At the HSE06 level, Si on B's site in h-BN (P63/mmc) (at the measured lattice, charge 0, spin 1/2, about C3v symmetry, nucleus: N with 2 B at 1.43 Å and 1 Si at 1.69 Å, 1.69 Å from the atom with the most spin, mean of 3 alike) shows a ¹⁴N principal hyperfine coupling constant (smallest in magnitude) of 15.8 MHz, a principal component of A(¹⁴N) with the second-largest magnitude of 16.1 MHz, a largest-magnitude principal component of the nitrogen-14 hyperfine interaction of 26.4 MHz and a core polarisation term of the ¹⁴N isotropic HFCC of -2.95 MHz.